DFT results

| crystal | space group | method | result |
|---|---|---|---|
| tetragonal RbMgBi | No. 129 | r²SCAN+rVV10 | n-type DOS effective mass 0.10 m_e; effective density of states for electrons at T = 300 K 7.9e+17 per cm³; CB1–CB2 separation 0.43 eV; effective hole mass 0.53 m_e; density of states effective mass of holes 1.9 m_e; valence-band effective DOS at 300 K 6.5e+19 per cm³ |
| tetragonal Li2WSiN4 | No. 82 | r²SCAN | n-type DOS effective mass 0.95 m_e; effective density of states for electrons at T = 300 K 2.3e+19 per cm³; CB1–CB2 separation 0.83 eV; effective hole mass 2.1 m_e; density of states effective mass of holes 7.3 m_e; valence-band effective DOS at 300 K 5e+20 per cm³ |
| rhombohedral Tl3Sc3NpSe8 | No. 166 | r²SCAN+rVV10 | n-type DOS effective mass 5.7 m_e; effective density of states for electrons at T = 300 K 3.4e+20 per cm³; splitting between the lowest CB and the next like-spin CB 0.04 eV; effective hole mass 0.33 m_e; density of states effective mass of holes 0.39 m_e; valence-band effective DOS at 300 K 6.1e+18 per cm³ |
| rhombohedral AgOTf | No. 148 | r²SCAN+rVV10 | n-type DOS effective mass 1.8 m_e; effective density of states for electrons at T = 300 K 5.8e+19 per cm³; CB1–CB2 separation 2.89 eV; effective hole mass 2.9 m_e; density of states effective mass of holes 6.0 m_e; valence-band effective DOS at 300 K 3.7e+20 per cm³ |
| triclinic C17H13NOS2 | No. 2 | r²SCAN+rVV10 | n-type DOS effective mass 5.2 m_e; effective density of states for electrons at T = 300 K 3e+20 per cm³; CB1–CB2 separation 0.19 eV; effective hole mass 3.6 m_e; density of states effective mass of holes 4.5 m_e; valence-band effective DOS at 300 K 2.4e+20 per cm³ |
| KV4(P4O13)(PO4)(P2O7) | P-1 | r²SCAN+U | n-type DOS effective mass 18 m_e; effective density of states for electrons at T = 300 K 1.9e+21 per cm³; splitting between the lowest CB and the next like-spin CB 0.06 eV; effective hole mass 45 m_e; density of states effective mass of holes 14 m_e; valence-band effective DOS at 300 K 1.3e+21 per cm³ |
| Ti2O3 | C2/m | r²SCAN+U | n-type DOS effective mass 6.2 m_e; effective density of states for electrons at T = 300 K 3.9e+20 per cm³; splitting between the lowest CB and the next like-spin CB 0.10 eV; effective hole mass 4.0 m_e; density of states effective mass of holes 8.0 m_e; valence-band effective DOS at 300 K 5.7e+20 per cm³ |
| orthorhombic thallium cadmium triiodide | No. 62 | r²SCAN+rVV10 | n-type DOS effective mass 1.5 m_e; effective density of states for electrons at T = 300 K 4.5e+19 per cm³; CB1–CB2 separation 0.00 eV; effective hole mass 1.0 m_e; density of states effective mass of holes 1.6 m_e; valence-band effective DOS at 300 K 5.2e+19 per cm³ |
| triclinic KNaNp2Br8 | No. 2 | r²SCAN+rVV10 | n-type DOS effective mass 11 m_e; effective density of states for electrons at T = 300 K 9.2e+20 per cm³; splitting between the lowest CB and the next like-spin CB 0.00 eV; energy of the opposite-spin conduction band minimum above the CBM 0.83 eV; effective hole mass 5.1 m_e; density of states effective mass of holes 3.7 m_e |
| Pb2ZrTiO6 | I4mm | r²SCAN | n-type DOS effective mass 2.3 m_e; effective density of states for electrons at T = 300 K 8.5e+19 per cm³; CB1–CB2 separation 0.17 eV; effective hole mass 0.58 m_e; density of states effective mass of holes 1.0 m_e; valence-band effective DOS at 300 K 2.5e+19 per cm³ |
| monoclinic RbPbMnCl5 | No. 15 | r²SCAN+U+rVV10 | n-type DOS effective mass 2.1 m_e; effective density of states for electrons at T = 300 K 7.8e+19 per cm³; splitting between the lowest CB and the next like-spin CB 0.18 eV; effective hole mass 2.1 m_e; density of states effective mass of holes 2.9 m_e; valence-band effective DOS at 300 K 1.2e+20 per cm³ |
| tetragonal Ag4TeO5 | No. 87 | r²SCAN | n-type DOS effective mass 0.45 m_e; effective density of states for electrons at T = 300 K 7.5e+18 per cm³; CB1–CB2 separation 3.17 eV; effective hole mass 2.6 m_e; density of states effective mass of holes 2.7 m_e; valence-band effective DOS at 300 K 1.1e+20 per cm³ |
| monoclinic Bi4Al7CrO18 | No. 3 | r²SCAN+U | n-type DOS effective mass 0.49 m_e; effective density of states for electrons at T = 300 K 8.7e+18 per cm³; splitting between the lowest CB and the next like-spin CB 0.81 eV; energy of the opposite-spin conduction band minimum above the CBM 0.02 eV; effective hole mass 8.0 m_e; density of states effective mass of holes 4.3 m_e |
| triclinic Se2F | No. 1 | r²SCAN+rVV10 | n-type DOS effective mass 1.4 m_e; effective density of states for electrons at T = 300 K 4.1e+19 per cm³; CB1–CB2 separation 1.89 eV; effective hole mass 0.67 m_e; density of states effective mass of holes 0.95 m_e; valence-band effective DOS at 300 K 2.3e+19 per cm³ |
| Cs2TlP | Imm2 | r²SCAN+rVV10 | n-type DOS effective mass 1.4 m_e; effective density of states for electrons at T = 300 K 4.3e+19 per cm³; CB1–CB2 separation 0.96 eV; effective hole mass 1.6 m_e; density of states effective mass of holes 4.1 m_e; valence-band effective DOS at 300 K 2.1e+20 per cm³ |
| monoclinic WO(PO4) | No. 15 | r²SCAN+U | n-type DOS effective mass 1.7 m_e; effective density of states for electrons at T = 300 K 5.4e+19 per cm³; splitting between the lowest CB and the next like-spin CB 0.09 eV; effective hole mass 5.1 m_e; density of states effective mass of holes 8.4 m_e; valence-band effective DOS at 300 K 6.1e+20 per cm³ |